Simulation summary

* MnFe2Al (I4/mmm), Bi-on-Mn substitution (Bi_Mn), 1 in every 8 substituted: GGA-PBEsol unit-cell edge length a 4.003 Å, unit-cell parameter c 5.653 Å, mean dopant–neighbour distance over the 8 closest atoms 2.528 Å, relative change in volume per atom 3.431 %
* Nb6WMo5 (Immm): PET-MAD-S 1.6 (machine-learned potential) ΔEf -0.08 eV atom⁻¹
* Ta5NbC3 (P3m1): r2SCAN meta-GGA unit-cell edge length a 3.114 Å, unit-cell parameter c 14.85 Å
* SrPbTi6O14 (Pm): r2SCAN meta-GGA effective mass of electrons 2.01 m₀
* ScAs3S6 (P21/m), O-on-S substitution (O_S) (site 2 of 6), 1 in every 24 substituted: rVV10 calculated widest gap in the density of states around EF 0.720 eV, calculated energy separation between the highest filled and lowest empty states 0.720 eV
* ZrNbSe2Te2 (C2/m): r2SCAN+D3(BJ) V/N 26.1 Å³/atom
* Sr2CaAg2 (P4/mbm), Eu-on-Sr substitution (Eu_Sr), 1 in every 12 substituted: r2SCAN meta-GGA mean density of states in a window of roughly ±0.4 eV centred on EF 0.735 states/eV per atom, electron spin polarization in an energy window around EF 14.87 %, net spin magnetization integrated over the cell 7.623 Bohr magnetons, maximum atom-resolved spin moment 7.025 Bohr magnetons
* La4InSnGe4 (P4/m): HSE06 hybrid DFT calculated energy gap 0.00 eV